Computed values

HSE06+D3(BJ) predicts that HfPtS2Se2 (P3m1) has a calculated largest gap near E$_F$ of 0.964 eV and a calculated HOMO-LUMO gap of 0.964 eV. optB88-vdW gives Ca2Y4AlGaO2 (I4/mmm) (remark: doubtful: it includes the strain energy of another functional's geometry) a ΔE$_{mix}$ vs. P4/mmm CaY$_2$AlO and P4/mmm CaY$_2$GaO of 0.113 meV atom⁻¹.